At the r²SCAN level, Mg₂Ag₃Zn (Cmmm) shows a minimum silver–zinc bond distance d_min of 2.72 angstrom and a minimum magnesium–silver bond distance d_min of 2.79 angstrom.